amorphous indium gallium oxide with an atomic In:Ga ratio of 1:1, hydroxyl's O at interstitial H (charge +1) by r2SCAN with a full core hole (remark: such values missed their lab check; a learned potential made the glass; some sites include a lasting rearrangement of the glass) -> centroid of the O K-edge absorption (over 528 to 548 eV, with 1 eV broadening, calibrated to ZnO's measured peak, mean over the 3 sites where it's bonded to 2 In) 539.36 eV, centroid of the O K-edge absorption (over 528 to 548 eV, with 1 eV broadening, calibrated to ZnO's measured peak, mean over the 5 sites where it's bonded to 2 In and 1 Ga) 539.62 eV, centroid of the O K-edge absorption (over 528 to 548 eV, with 1 eV broadening, calibrated to ZnO's measured peak, mean over the 3 sites where it's bonded to 3 In) 539.02 eV, centroid of the O K-edge absorption (over 528 to 548 eV, with 1 eV broadening, calibrated to ZnO's measured peak, mean over the 4 sites where it's bonded to 1 In and 1 Ga) 539.68 eV, shift of the onset of the O K-edge absorption (relative to the same atom without the defect, mean over 16 sites) 1.89 eV, shift of the onset of the O K-edge absorption (relative to the same atom without the defect, lowest of 16 sites) 1.13 eV
a-InGaZnO4 cooled at a rate of 3 × 10¹² K/s, hydroxyl's O at interstitial H (charge +1) by r2SCAN with half a core hole (remark: such values missed their lab check; a learned potential made the glass; most sites include a lasting rearrangement of the glass) -> centroid of the O K-edge absorption (over 528 to 548 eV, with 1 eV broadening, calibrated to ZnO's measured peak, highest of 15 sites) 540.40 eV, scatter (1σ) of the centroid of the O K-edge absorption (over 15 sites) 0.25 eV, shift of the onset of the O K-edge absorption (relative to the same atom without the defect, mean over 15 sites) 1.88 eV, shift of the onset of the O K-edge absorption (relative to the same atom without the defect, lowest of 15 sites) 1.46 eV, shift of the onset of the O K-edge absorption (relative to the same atom without the defect, highest of 15 sites) 2.48 eV, scatter (1σ) of the shift of the onset of the O K-edge absorption (over 15 sites) 0.36 eV
amorphous phase of In-Ga-Zn-O with 2:1:1 cation stoichiometry, hydroxyl's O at interstitial H (charge +1) by LAK with a full core hole on r2SCAN geometries (remark: such values missed their lab check; a learned potential made the glass; some sites aren't minima in HSE06; some sites include a lasting rearrangement of the glass) -> centroid of the O K-edge absorption (over 528 to 548 eV, with 1 eV broadening, calibrated to ZnO's measured peak, highest of 16 sites) 540.15 eV, scatter (1σ) of the centroid of the O K-edge absorption (over 16 sites) 0.33 eV, shift of the onset of the O K-edge absorption (relative to the same atom without the defect, mean over 16 sites) 1.98 eV, shift of the onset of the O K-edge absorption (relative to the same atom without the defect, lowest of 16 sites) 1.55 eV, shift of the onset of the O K-edge absorption (relative to the same atom without the defect, highest of 16 sites) 2.46 eV, scatter (1σ) of the shift of the onset of the O K-edge absorption (over 16 sites) 0.25 eV
amorphous indium gallium oxide with an atomic In:Ga ratio of 3:1, O atom (of those within 4 Å) whose 1s level changes most at an O vacancy (charge 0) by r2SCAN with a full core hole (remark: such values missed their lab check; a learned potential made the glass; some sites may ionize in a larger cell; some sites aren't minima in HSE06; some sites include a lasting rearrangement of the glass) -> centroid of the O K-edge absorption (over 528 to 548 eV, with 1 eV broadening, calibrated to ZnO's measured peak, mean over 14 sites) 538.39 eV, centroid of the O K-edge absorption (over 528 to 548 eV, with 1 eV broadening, calibrated to ZnO's measured peak, lowest of 14 sites) 537.62 eV, centroid of the O K-edge absorption (over 528 to 548 eV, with 1 eV broadening, calibrated to ZnO's measured peak, highest of 14 sites) 539.17 eV, scatter (1σ) of the centroid of the O K-edge absorption (over 14 sites) 0.44 eV, centroid of the O K-edge absorption (over 528 to 548 eV, with 1 eV broadening, calibrated to ZnO's measured peak, mean over the 5 sites where it's bonded to 2 In and 1 Ga) 538.52 eV, centroid of the O K-edge absorption (over 528 to 548 eV, with 1 eV broadening, calibrated to ZnO's measured peak, mean over the 4 sites where it's bonded to 3 In) 538.21 eV
amorphous In-Ga-Zn oxide (In:Ga:Zn = 1:1:2), hydroxyl's O at interstitial H (charge +1) by LAK with a full core hole on r2SCAN geometries (remark: such values missed their lab check; a learned potential made the glass; some sites include a lasting rearrangement of the glass) -> centroid of the O K-edge absorption (over 528 to 548 eV, with 1 eV broadening, calibrated to ZnO's measured peak, mean over the 4 sites where it's bonded to 2 In and 1 Zn) 539.09 eV, centroid of the O K-edge absorption (over 528 to 548 eV, with 1 eV broadening, calibrated to ZnO's measured peak, mean over the 3 sites where it's bonded to 1 In and 2 Zn) 539.24 eV, shift of the onset of the O K-edge absorption (relative to the same atom without the defect, mean over 16 sites) 1.92 eV, shift of the onset of the O K-edge absorption (relative to the same atom without the defect, lowest of 16 sites) 1.42 eV, shift of the onset of the O K-edge absorption (relative to the same atom without the defect, highest of 16 sites) 2.30 eV, scatter (1σ) of the shift of the onset of the O K-edge absorption (over 16 sites) 0.30 eV
amorphous phase of In-Ga-Zn-O with 5:1:6 cation stoichiometry, hydroxyl's O at interstitial H (charge +1) by LAK with a full core hole on r2SCAN geometries (remark: such values missed their lab check; a learned potential made the glass; some sites include a lasting rearrangement of the glass) -> centroid of the O K-edge absorption (over 528 to 548 eV, with 1 eV broadening, calibrated to ZnO's measured peak, mean over 16 sites) 539.21 eV, centroid of the O K-edge absorption (over 528 to 548 eV, with 1 eV broadening, calibrated to ZnO's measured peak, lowest of 16 sites) 538.77 eV, centroid of the O K-edge absorption (over 528 to 548 eV, with 1 eV broadening, calibrated to ZnO's measured peak, highest of 16 sites) 539.50 eV, scatter (1σ) of the centroid of the O K-edge absorption (over 16 sites) 0.22 eV, centroid of the O K-edge absorption (over 528 to 548 eV, with 1 eV broadening, calibrated to ZnO's measured peak, mean over the 8 sites where it's bonded to 2 In and 1 Zn) 539.14 eV, centroid of the O K-edge absorption (over 528 to 548 eV, with 1 eV broadening, calibrated to ZnO's measured peak, mean over the 5 sites where it's bonded to 1 In and 2 Zn) 539.31 eV
amorphous-phase Ga2O3, random O atom, defectless by r2SCAN with a full core hole (remark: such values missed their lab check; a learned potential made the glass) -> centroid of the O K-edge absorption (over 528 to 548 eV, with 1 eV broadening, calibrated to ZnO's measured peak, mean over 32 sites) 538.95 eV, centroid of the O K-edge absorption (over 528 to 548 eV, with 1 eV broadening, calibrated to ZnO's measured peak, lowest of 32 sites) 538.45 eV, centroid of the O K-edge absorption (over 528 to 548 eV, with 1 eV broadening, calibrated to ZnO's measured peak, highest of 32 sites) 539.24 eV, scatter (1σ) of the centroid of the O K-edge absorption (over 32 sites) 0.19 eV, centroid of the O K-edge absorption (over 528 to 548 eV, with 1 eV broadening, calibrated to ZnO's measured peak, mean over the 28 sites where it's bonded to 3 Ga) 538.95 eV, centroid of the O K-edge absorption (over 528 to 548 eV, with 1 eV broadening, calibrated to ZnO's measured peak, mean over the 4 sites where it's bonded to 4 Ga) 538.90 eV
amorphous phase of In-Ga-Zn-O with 3:1:1 cation stoichiometry, O atom (of those within 4 Å) whose 1s level changes most at an O vacancy (charge +2) by LAK with a full core hole on r2SCAN geometries (remark: such values missed their lab check; a learned potential made the glass; some sites aren't minima in HSE06; some sites include a lasting rearrangement of the glass) -> centroid of the O K-edge absorption (over 528 to 548 eV, with 1 eV broadening, calibrated to ZnO's measured peak, mean over 16 sites) 538.34 eV, centroid of the O K-edge absorption (over 528 to 548 eV, with 1 eV broadening, calibrated to ZnO's measured peak, lowest of 16 sites) 537.72 eV, centroid of the O K-edge absorption (over 528 to 548 eV, with 1 eV broadening, calibrated to ZnO's measured peak, highest of 16 sites) 538.79 eV, scatter (1σ) of the centroid of the O K-edge absorption (over 16 sites) 0.26 eV, centroid of the O K-edge absorption (over 528 to 548 eV, with 1 eV broadening, calibrated to ZnO's measured peak, mean over the 3 sites where it's bonded to 2 In and 1 Ga) 538.23 eV, centroid of the O K-edge absorption (over 528 to 548 eV, with 1 eV broadening, calibrated to ZnO's measured peak, mean over the 3 sites where it's bonded to 3 In) 538.03 eV
amorphous phase of In-Ga-Zn-O with 4:2:3 cation stoichiometry, O atom (of those within 4 Å) whose 1s level changes most at an O vacancy (charge 0) by r2SCAN with half a core hole (remark: such values missed their lab check; a learned potential made the glass; some sites may ionize in a larger cell; some sites include a lasting rearrangement of the glass) -> centroid of the O K-edge absorption (over 528 to 548 eV, with 1 eV broadening, calibrated to ZnO's measured peak, highest of 15 sites) 539.03 eV, scatter (1σ) of the centroid of the O K-edge absorption (over 15 sites) 0.31 eV, shift of the onset of the O K-edge absorption (relative to the same atom without the defect, mean over 15 sites) -0.45 eV, shift of the onset of the O K-edge absorption (relative to the same atom without the defect, lowest of 15 sites) -1.08 eV, shift of the onset of the O K-edge absorption (relative to the same atom without the defect, highest of 15 sites) 0.04 eV, scatter (1σ) of the shift of the onset of the O K-edge absorption (over 15 sites) 0.30 eV
amorphous-phase In2O3, random O atom, defectless by LAK with a full core hole on r2SCAN geometries (remark: such values missed their lab check; a learned potential made the glass) -> centroid of the O K-edge absorption (over 528 to 548 eV, with 1 eV broadening, calibrated to ZnO's measured peak, mean over 32 sites) 538.21 eV, centroid of the O K-edge absorption (over 528 to 548 eV, with 1 eV broadening, calibrated to ZnO's measured peak, lowest of 32 sites) 537.61 eV, centroid of the O K-edge absorption (over 528 to 548 eV, with 1 eV broadening, calibrated to ZnO's measured peak, highest of 32 sites) 538.54 eV, scatter (1σ) of the centroid of the O K-edge absorption (over 32 sites) 0.22 eV, centroid of the O K-edge absorption (over 528 to 548 eV, with 1 eV broadening, calibrated to ZnO's measured peak, mean over the 13 sites where it's bonded to 3 In) 538.24 eV, centroid of the O K-edge absorption (over 528 to 548 eV, with 1 eV broadening, calibrated to ZnO's measured peak, mean over the 19 sites where it's bonded to 4 In) 538.19 eV